Simulation summary

Crystal  Symmetry  System  Functional  Remark  Result
V2MoFe  Fm-3m  (110) surface, 8.3 Å film  LDA  doubtful: it includes the strain energy of another functional's geometry  surface energy 3.20 J/m²
triclinic Pb<sub>4</sub>Cd<sub>3</sub>S<sub>5</sub>Te<sub>2</sub>  No. 1  neutral S vacancy (site 4 of 5), supercell size: 28 atoms  PBEsol  -  calculated widest gap in the density of states around E<sub>F</sub> 0.630 eV; calculated E<sub>LUMO</sub> − E<sub>HOMO</sub> 0.630 eV
cubic WCrMn<sub>4</sub>  No. 216  substitutional Cu on the Cr site, 1 of 4 replaced  MACE-MPA-0 (machine-learned potential)  -  substitution energy E<sub>sub</sub> 0.84 eV
cubic LaScZn<sub>4</sub>  No. 216  neutral antisite Zn on the Sc sublattice, supercell size: 24 atoms  r2SCAN  -  density of electronic states g(E) within roughly 0.4 eV on either side of the Fermi level 0.588 states/eV per atom
tetragonal ordered Ga<sub>0.2</sub>Al<sub>0.8</sub>N  No. 82  -  r2SCAN  doubtful  hole effective mass m<sub>h</sub>* harmonically averaged over directions 0.643 m_0
tetragonal ordered BeS<sub>0.5</sub>Se<sub>0.5</sub>  No. 122  substitutional Sb on the S site, 1 of 8 replaced  SOGGA11  -  substitution energy E<sub>sub</sub> 3.62 eV
TiNb2Ga4  I4/mmm  (101) surface, 12.6 Å film  r²SCAN+SOC  -  workfunction 4.51 eV
rhombohedral In<sub>3</sub>GaAl<sub>3</sub>N<sub>7</sub>  No. 160  neutral In vacancy (site 3 of 3), supercell size: 42 atoms  BEEF-vdW  doubtful: the moment doesn't fit the electron count, so bands are partly filled on this k-mesh  net magnetic moment of the simulation cell (spin only) 2.173 μ_B; maximum spin magnetic moment on a single atom 0.520 μ_B